r²SCAN+rVV10 gives Fm-3m Pd(100) on Fm-3m Yb(111), fit 3 an ideal work of separation of 3.92 J/m² and a shortest interfacial contact distance of 2.66 angstrom.